{"formula": "ordered PtTeSe0.5S0.5", "sg": "P3m1", "xc": "LDA", "remark": "doubtful: it includes the strain energy of another functional's geometry", "E_f [eV per atom]": -0.38}